ωB97M-V (PySCF, def2-TZVPD) run on isolated H3Si–OSiF3 molecule finished: Si-O bond energy = 5.851 eV, reaction energy with an F atom = -0.595 eV, reaction energy with a CF radical = -0.968 eV